Simulation summary

formula, space group, system, method, result
CaRuSi3, Cmmm, -, PET-OMat-S (machine-learned potential), bulk modulus K 94 GPa
CaZnO₂, Pmmn, +2.4% (001) biaxial strain, HSE06@PBE, calculated band gap Eg 3.99 eV
TiPd₂, I4/mmm, -3% strain applied along the [100] axis, HSE06, DOS within ~0.2 eV of EF 0.380 states/eV per atom; ⟨vF⟩ 4.996 10⁵ m/s
HfWSi₂C₄, P3m1, "20% unlike-species pairs, P3m1 ordering", vdW-DF2, DOS within ~0.4 eV of EF 0.348 states/eV per atom